Ru2Co4PtGe2Si2 [P3m1]
functional: MACE-MPA-0 (machine-learned potential)
remark: doubtful: the cell and its end members may not have kept one structure
Ru2Co5Ge2Si2–Ru2Pt5Ge2Si2 mixing energy (P3m1 endmembers as reference): -31.20 meV atom⁻¹